Er₂AsCl₂ in P-3m1, trigonal, orbitals: As Cl Er; r2SCAN+rVV10 (remark: 4f moments left out); isolated-layer net areal moment density m/A: 0 μB per nm²